Calculated properties

formula; symmetry; case; functional; result
monoclinic Sn4S5Te3; Cm; (100) plane strained biaxially by +3%; PBE+D3(BJ); "density of states N(E) averaged over approximately EF ± 0.4 eV 0.240 states/eV per atom; E(ε) − E(0) 14.12 meV atom⁻¹; mean biaxial stress (tension positive) 2.761 GPa"
rhombohedral ScInAl2O6; R3; (0001) plane strained biaxially by -2%; GGA-PBEsol; conduction-band effective mass 0.43 m_e
monoclinic Pt4TiSi3; Pm; (010) plane strained biaxially by -0.8%; GGA-PBEsol; volume 15.3 Å³ per atom
orthorhombic Al3B5C; Amm2; (001) plane strained biaxially by -3%; GGA-PBE; "cell length a 3.398 Å; b-axis lattice constant 2.842 Å; unit-cell edge length c 15.38 Å; mass density 3.287 g/cm³; mean NN distance 1.887 Å; shortest Al–neighbor distance in the first coordination shell 2.331 Å"